| crystal | space group | method | result |
|---|---|---|---|
| NaSn2As2 | R-3m | r2SCAN+rVV10 | crystal density 5.35 g/cm³; energy relative to competing phases -24 meV/atom; cohesive energy 3.16 eV atom⁻¹; N(E_F) 0.305 per eV per atom |
| Lu₂SF₄ | R3̄m | HSE | theoretical VBM–CBM gap 5.22 eV |
| LiNbB₂H | Pmmn | r²SCAN | modulus of rigidity 82 GPa; Young's modulus of elasticity 194 GPa |
| Li₂B₂S₅ | Fmm2 | r²SCAN | crystal density 1.78 g/cm³; energy relative to competing phases 13 meV/atom; cohesive energy 4.19 eV atom⁻¹ |